{"compound": "IrCoPbO6", "space_group": "P312", "system": "neutral Pb interstitial, 27-atom cell, from the pure elements", "method": "r²SCAN+rVV10", "remark": "doubtful: it includes the strain energy of another functional's geometry", "formation enthalpy [eV]": -0.35}
{"compound": "HfZr₃NbN₅ (hafnium zirconium niobium nitride)", "space_group": "I4mm", "method": "r2SCAN meta-GGA", "average volume per atom [Å³/atom]": 11.7}
{"compound": "Zr2TiSe3Te3", "space_group": "Cm", "system": "sheet, 2 layers", "method": "DFT-LDA", "DOS within ~0.2 eV of E_F [states/eV per atom]": 0.264}
{"compound": "intermetallic Ni₂InBi", "space_group": "P6̄m2", "system": "Sb-for-Bi substitution (site 1 of 2), on 1 of 9 sublattice sites", "method": "DFT (PBEsol)", "substitutional energy [eV]": -0.68}
{"compound": "Bi₃TeSe₃", "space_group": "P2₁/m", "system": "Mo-for-Bi substitution (next to 4 Se and 2 Te), on 1 of 12 sublattice sites", "method": "PET-OMat-S (machine-learned potential)", "substitutional energy [eV]": 1.72}
{"compound": "LiBa₂RuO₆ (lithium barium ruthenium oxide)", "space_group": "Fm3̄m", "system": "(110) surface plane, thickness t = 11.3 Å", "method": "r2SCAN meta-GGA", "DOS within ~0.2 eV of E_F [states/eV per atom]": 0.396, "spin polarisation of the electronic states near the Fermi level [%]": 98.44, "largest atomic spin magnetic moment [μB]": 0.787}
{"compound": "Ta4Co7Ag", "space_group": "R-3m", "system": "neutral Ta vacancy (next to 3 Ag, 9 Co and 4 Ta), 36-atom cell, from the pure elements", "method": "DFT (PBEsol)", "formation enthalpy [eV]": 1.77}
{"compound": "intermetallic Mn₂CoAl", "space_group": "F4̄3m", "system": "Au-for-Al substitution, 12.5% Au substitution", "method": "r2SCAN meta-GGA", "remark": "doubtful: the run may have ended in a false, metastable or unconverged electronic or spin state", "unit-cell parameter a [Å]": 5.904, "mean distance between the dopant and its 8 nearest neighbours [Å]": 2.618, "lattice volume change on a per-atom basis [%]": -0.113}
{"compound": "Sc₃AsS₂", "space_group": "Immm", "system": "neutral S interstitial, supercell of 30 atoms", "method": "DFT-LDA", "DOS within ~0.4 eV of E_F [states/eV per atom]": 0.440}
{"compound": "intermetallic ZrPdIn₂", "system": "(001) film, about 10 Å thick, orientation given in the ordered crystal's axes, with gallium in place of the outermost indium", "method": "HSE06 hybrid DFT", "calculated bandgap [eV]": 0.00}
{"compound": "intermetallic WCrCo₂", "space_group": "P4/mmm", "system": "neutral interstitial C, 32-atom host supercell, chemical potentials taken from the elemental phases", "method": "PET-OMat-S (machine-learned potential)", "formation enthalpy [eV]": -0.12}
{"compound": "ScLuS₃ (scandium lutetium sulfide)", "space_group": "Pnma", "method": "PET-OMAD-S (machine-learned potential)", "B_0 [GPa]": 69}